Computed values

| compound | symmetry | case | functional | result |
|---|---|---|---|---|
| Mn4Pd3Pt | I4/mmm, No. 139 | -1.2% uniaxial deformation along [100] | r²SCAN | density of states within about 0.4 eV of the Fermi level 0.336 states/eV per atom; highest zone-centre vibration of the computed cell 235.7 cm⁻¹; largest spin moment on one atom 4.199 μB; energy relative to the unstrained cell 0.962 meV/atom; uniaxial stress, positive in tension -1.641 GPa |
| Sn5GeSi3C | Cm | - | LAK | density of states within about 0.4 eV of the Fermi level 0.049 states/eV per atom |
| NbTa3S8 | R-3m, No. 166 | using the Ta3NbSe8 cell parameters | r2SCAN+D3(BJ) | density of states within about 0.4 eV of the Fermi level 0.539 states/eV per atom |
| Ru6WNbSi4 | I4/mmm, No. 139 | under 6 GPa pressure | HISS | density of states within about 0.4 eV of the Fermi level 0.315 states/eV per atom |